Calculated properties

compound; system; method; remark; log10 of the defect's diffusivity in cm²/s (charge +2, at 100 °C); log10 of the defect's diffusivity in cm²/s (charge +2, at 200 °C); log10 of the defect's diffusivity in cm²/s (charge +2, at 300 °C); log10 of the defect's diffusivity in cm²/s (charge +2, at 400 °C)
an O vacancy in amorphous InGaZnO4; 168-atom sample no. 5; HSE06 (relaxed in HSE06) + transition-state theory with r²SCAN prefactors; "a learned potential made the glass; not checked against measurements; corrected for the glass's own relaxation"; -17.6; -14.2; -12.0; -10.5